DFT results

## monoclinic ordered Ta₀.₅Nb₀.₅C [P2/m, monoclinic], ordered, space group P4/mmm
SCAN results
remark: doubtful: it includes the strain energy of another functional's geometry
total-energy difference E − E(ordered P2/m): 5.776 meV atom⁻¹

## orthorhombic Ba₄GeTeIBr [Imma, orthorhombic], Imma chemical order, 50% hetero-pairs
SevenNet-l3i5 (machine-learned potential) results
total-energy difference E − E(ordered P2/m): -0.262 meV atom⁻¹

## orthorhombic ordered CdHf₀.₅Zr₀.₅N₂ [Cmmm, orthorhombic]
PET-OMAD-S (machine-learned potential) results
total-energy difference E − E(ordered P2/m): 183.7 meV atom⁻¹

## orthorhombic W₂ZrNbC₄ [Imma, orthorhombic], Imma chemical order, 46% hetero-pairs
SCAN+rVV10 results
remark: doubtful: it includes the strain energy of another functional's geometry
total-energy difference E − E(ordered P2/m): 0.147 meV atom⁻¹

## orthorhombic ordered PbS₀.₂₅Se₀.₅Te₀.₂₅ [Imma, orthorhombic], Imma chemical order, 46% hetero-pairs
WC results
remark: doubtful: it includes the strain energy of another functional's geometry
total-energy difference E − E(ordered P2/m): -0.004 meV atom⁻¹

## orthorhombic Y₄SiPTeSe [Imma, orthorhombic], C2/m chemical order, 50% hetero-pairs
DFT (LDA) results
remark: doubtful: it includes the strain energy of another functional's geometry
total-energy difference E − E(ordered P2/m): 1.289 meV atom⁻¹

## triclinic ordered MgHf₀.₅Ti₀.₅N₂ [P1̄, triclinic], ordered, space group P1̄
hybrid DFT (HSE06) results
remark: doubtful: the cells may differ in a second way, such as a distortion that only some of them made, so their differences needn't come from the stated change
total-energy difference E − E(ordered P2/m): -4.541 meV atom⁻¹

## Ba4TeSI2 [Cmmm]
hybrid DFT (HSE06) results
remark: doubtful: it includes the strain energy of another functional's geometry
total-energy difference E − E(ordered P2/m): 45.41 meV atom⁻¹

## monoclinic ordered Sc₀.₇₅Al₀.₂₅N [P2₁/m, monoclinic]
DFT (r2SCAN) results
total-energy difference E − E(ordered P2/m): -24.71 meV atom⁻¹

## PbSn2HgSe4 [Imma], Imma order with 46% unlike pairs
DFT-PBEsol results
total-energy difference E − E(ordered P2/m): 0.009 meV atom⁻¹

## orthorhombic La₄GeAsSe₂ [Imma, orthorhombic], Imma chemical order, 46% hetero-pairs
SevenNet-0 (machine-learned potential) results
total-energy difference E − E(ordered P2/m): 0.208 meV atom⁻¹

## monoclinic Co₂Lu₂Y₂Mg₃ [C2/m, monoclinic], C2/m chemical order, 75% hetero-pairs
HISS results
remark: doubtful: it includes the strain energy of another functional's geometry
total-energy difference E − E(ordered P2/m): -5.502 meV atom⁻¹

## HfTiTe4 [C2/m]
DFT (r2SCAN) results
remark: doubtful: it includes the strain energy of another functional's geometry
total-energy difference E − E(ordered P2/m): -1.175 meV atom⁻¹

## orthorhombic LaCdSrBaTe₄ [Imma, orthorhombic], Imma chemical order, 50% hetero-pairs
HSEsol results
remark: doubtful: it includes the strain energy of another functional's geometry
total-energy difference E − E(ordered P2/m): 1.616 meV atom⁻¹

## LiYI4 [C2/m]
HSE06+D3 results
total-energy difference E − E(ordered P2/m): 40.17 meV atom⁻¹

## orthorhombic ordered Au₂Sn₀.₅Ge₀.₅Sb [Imma, orthorhombic], Imma chemical order, 62% hetero-pairs
r2SCAN+SOC results
remark: doubtful: it includes the strain energy of another functional's geometry
total-energy difference E − E(ordered P2/m): 0.216 meV atom⁻¹

## orthorhombic AgCa₂SbS₄ [Imma, orthorhombic], Imma chemical order, 62% hetero-pairs
revTPSS results
remark: doubtful: it includes the strain energy of another functional's geometry
total-energy difference E − E(ordered P2/m): -13.94 meV atom⁻¹

## triclinic Pt₂SnZrSe₈ [P1, triclinic]
PBE0 results
remark: doubtful: it includes the strain energy of another functional's geometry
total-energy difference E − E(ordered P2/m): -18.61 meV atom⁻¹

## orthorhombic BiSnAg₂Te₄ [Imma, orthorhombic], Imma chemical order, 62% hetero-pairs
r2SCAN-L results
remark: doubtful: it includes the strain energy of another functional's geometry
total-energy difference E − E(ordered P2/m): 52.45 meV atom⁻¹

## orthorhombic ordered Li₀.₅Na₀.₅BiTe₂ [Imma, orthorhombic], Imma chemical order, 62% hetero-pairs
PBE0 results
remark: doubtful: it includes the strain energy of another functional's geometry
total-energy difference E − E(ordered P2/m): 70.84 meV atom⁻¹

## orthorhombic Sn₂MgSrSe₄ [Cmmm, orthorhombic]
DFT (r2SCAN) results
total-energy difference E − E(ordered P2/m): -64.26 meV atom⁻¹

## orthorhombic ordered Mg₀.₅Hg₀.₅SnSe₂ [Imma, orthorhombic], Imma chemical order, 62% hetero-pairs
rMS-RPBEl results
remark: doubtful: it includes the strain energy of another functional's geometry
total-energy difference E − E(ordered P2/m): 7.821 meV atom⁻¹

## triclinic AuRb₄I₂Cl [P1̄, triclinic]
TM results
remark: doubtful: it includes the strain energy of another functional's geometry
total-energy difference E − E(ordered P2/m): 8.589 meV atom⁻¹

## Cr2TaNbC4 [Imma], Imma order with 62% unlike pairs
hybrid DFT (HSE06) results
remark: not the ground state; doubtful: it includes the strain energy of another functional's geometry
total-energy difference E − E(ordered P2/m): 18.53 meV atom⁻¹

## triclinic ordered Sr₂AsCl₀.₅Br₀.₅ [P1̄, triclinic], ordered, space group P1̄
hybrid DFT (HSE06) results
total-energy difference E − E(ordered P2/m): -0.263 meV atom⁻¹

## monoclinic PdNiMgSrSi₂ [P2₁/m, monoclinic]
MS-PBEl results
remark: doubtful: it includes the strain energy of another functional's geometry
total-energy difference E − E(ordered P2/m): 0.961 meV atom⁻¹

## Cs2CaSnO4 [P1]
vdW-DF results
remark: doubtful: it includes the strain energy of another functional's geometry
total-energy difference E − E(ordered P2/m): 0.818 meV atom⁻¹

## orthorhombic PtTiO₄ [Imm2, orthorhombic]
DFT (LDA) results
remark: doubtful: it includes the strain energy of another functional's geometry
total-energy difference E − E(ordered P2/m): 12.37 meV atom⁻¹

## orthorhombic Y₂LaCaTe₄ [Imma, orthorhombic], Imma chemical order, 62% hetero-pairs
SCAN results
remark: doubtful: it includes the strain energy of another functional's geometry
total-energy difference E − E(ordered P2/m): 19.35 meV atom⁻¹

## orthorhombic ScY₂LaP₄ [Imma, orthorhombic], Imma chemical order, 46% hetero-pairs
PET-OMat-S (machine-learned potential) results
total-energy difference E − E(ordered P2/m): -0.005 meV atom⁻¹

## monoclinic Ag₃Rb₂KO₆ [C2/m, monoclinic], C2/m chemical order, 33% hetero-pairs
MACE-MPA-0 (machine-learned potential) results
total-energy difference E − E(ordered P2/m): 0.027 meV atom⁻¹

## CoPtSe4 [P1]
hybrid DFT (HSE06) results
remark: doubtful: it includes the strain energy of another functional's geometry
total-energy difference E − E(ordered P2/m): 1.369 meV atom⁻¹